Sc<sub>2</sub>AlN<sub>3</sub> (#71)
functional: DFT (PBEsol)
D<sub>calc</sub>: 4.274 g cm⁻³
average nearest-neighbour interatomic distance: 2.126 angstrom
unit cell dimension a: 3.059 angstrom
lattice parameter b: 4.413 angstrom
length of lattice vector c: 9.147 angstrom
⟨d⟩ from the Al site to its 6 NNs: 2.131 angstrom

Ca2AsCl (R-3m)
functional: DFT (PBEsol)
elastic constant C<sub>13</sub>: 20.80 GPa
elastic constant C<sub>33</sub>: 49.19 GPa
elastic constant C<sub>44</sub>: 19.33 GPa
polycrystalline Poisson's ratio ν (Hill average): 0.256
longitudinal sound velocity v<sub>l</sub> (polycrystalline): 4.545 km/s
transverse elastic wave velocity in the polycrystal: 2.602 km/s